- ScMnO3 (P21/c): HSE06 (remark: not the ground state) calculated largest Eg near the Fermi energy 2.695 eV, calculated highest occupied to lowest unoccupied eigenvalue gap 2.695 eV, largest on-site spin moment 3.476 μ_B; vs measured: ScMnO3 (hexagonal YMnO3 type, P63cm): ordered moment 4 μB (for Mn, approximate, neutron diffraction)